Computed values

Q: What does r²SCAN give for NiAlS2 (space group Cmmm)?
A: The magnetic moment per atom is 0.00 μB/atom.